DFT results

interstitial H at the Σ5 (310)[001] symmetric tilt grain boundary in diamond-cubic Si, q = 0, 1 solute atom per 0.94 nm²; HSE06 (remark: not checked against measurements); segregation energy at the most stable site, relative to an interstitial site in bulk Si (negative = favorable segregation) -0.53 eV